Compound, Symmetry, System, Theory, Remark, Pair binding energy (positive when binding is favorable) [eV]
Ru, P63/mmc, "N-P pair (interstitial N and P on Ru's site), 96-site supercell, 2.48 Å apart, sharing no host neighbours, N beside 5 Ru", r2SCAN meta-GGA, "not checked against measurements; the interaction reaches far, so further shells and periodic images may matter", 0.309
Mo, Im-3m, "Cu-H pair (Cu on Mo's site and interstitial H), 108-site supercell, 1.68 Å apart, sharing 2 host neighbours, H beside 3 Mo", RPBE on rescaled r2SCAN geometries, not checked against measurements, 0.347